Computed values

According to r²SCAN ΔSCF on r²SCAN+rVV10 geometries, an O atom (in a molecule with no bond to the surface; bonded to C; accepting 2 H bonds from O) of intact adsorbed tBuCOOH on a-SiO<sub>2</sub> (4.1 OH/nm²) (adsorbed at an areal density of 0.69/nm²) (remark: its lab check passed, but had no case like this; one small patch, and a learned potential made the glass; the surface is metastable, as it has a lower form) has a core-level O 1s binding energy (from the vacuum level of the adsorbate-free surface, calibrated to one measured line) of 538.10 eV, a core-level O 1s binding-energy shift (relative to the substrate's own line) of -0.10 eV, an initial-state part of the O 1s shift (relative to the substrate's own line) of -0.02 eV and a final-state (screening) part of the O 1s shift (relative to the substrate's own line) of -0.08 eV.